Calculated properties

Compound	Symmetry	System	Functional	Remark	Result
TiCoPtZn	F-43m	-	GGA-PBEsol	not the ground state	Debye temperature from elastic constants 317.4 K
CoIrNi2Cu2	C2/m	-	GGA-PBEsol	-	atomic volume 11.5 Å3/atom
K3SeO4F	I4/mcm	+1.5% shear strain between [100] and [001]	GGA-PBEsol	-	electron band mass 0.66 m_0
Ba2FePbO6	Fm-3m	under 12 GPa pressure	HSE12s	not the ground state	computed E_gap 0.00 eV